Simulation summary

Task: estimate the PBEsol result for Pd$_2$Au$_2$In$_3$Sn (space group Amm2, orthorhombic) ([001] axis strained uniaxially by -1.2%).
Answer: calculated band gap 0.00 eV